Computed values

Ni substituting for Co in Ta9Co2S6 [P-62m] (1 in 4) was studied in OFR2 (remark: doubtful: it includes the strain energy of another functional's geometry), where its energy of substitution equals -0.02 eV.
A substitutional gallium impurity at the mercury site (Ga(Hg)) in wurtz-stannite Cu2HgSiS4 (1/4 substitution) was studied in BLYP (remark: doubtful: it includes the strain energy of another functional's geometry), where its energy of substitution equals -0.10 eV.